Simulation summary

compound, system, method, remark, result
reaction Al(EtCp)* → Al* + (EtCp)* on Al/Ir-terminated IrAl(110), -, rev-vdW-DF2, this method missed its lab check; the saddle has no imaginary mode on a rigid slab, "activation energy from the adsorbed reactant 1.18 eV; Ea,app (from the gas-phase reactant) -2.37 eV"
the reaction MoI* → Mo* + I* on Si-terminated tetragonal MoSi2(112), -, rev-vdW-DF2, this method missed its lab check, activation energy from the adsorbed reactant 0.79 eV
reaction tmm* → CH2C(CH)CH2* + H* on Ru(0001), tmm: trimethylenemethane, rev-vdW-DF2, this method missed its lab check, activation energy from the adsorbed reactant 0.77 eV
the reaction SiF3* → SiF2* + F* on Ir(111), -, RPBE//rev-vdW-DF2, -, activation energy from the adsorbed reactant 1.69 eV